Computed values

Task: estimate the DFT (PBEsol) result for an atomic I adsorbate on the (0001)-oriented surface of hexagonal Ru (P6$_{3}$/mmc) (unreconstructed, with the B step (close-packed, with a triangular microfacet), on the vicinal (01-19) surface with terraces 10.5 Å wide on average, between A and B steps in turn, one I per 8.1 Å of step, with I at the step, in an fcc hollow, bonded to 2 Ru of the step's edge and 1 Ru of the terrace) (remark: not checked against measurements).
Answer: energy relative to the most stable terrace site -0.18 eV